Calculated properties

Cu2NiAsS4 in I-42m, (100) surface, 13.0 Å film by r2SCAN => average nearest-neighbour interatomic distance 2.214 Å, slab thickness between the outermost nuclei 13.10 Å, separation of the closest pair of atoms 2.149 Å
SnTi3, (110)-oriented slab, approximately 10 Å thick, with Pb on the outermost Sn sites by PBEsol => average nearest-neighbour interatomic distance 2.787 Å, distance between the outermost atomic planes 8.781 Å, nearest-neighbor distance between a substituted site and the rest of the film 2.954 Å
(0001)-oriented Mo2V2W surface in R-3m, d_slab = 4.4 Å by r2SCAN => average nearest-neighbour interatomic distance 2.339 Å, slab thickness between the outermost nuclei 3.051 Å, separation of the closest pair of atoms 2.269 Å
(11-20)-oriented Bi2HfP2Ti3 surface in P3m1, d_slab = 3.7 Å by r2SCAN => average nearest-neighbour interatomic distance 2.515 Å, slab thickness between the outermost nuclei 3.390 Å, separation of the closest pair of atoms 2.386 Å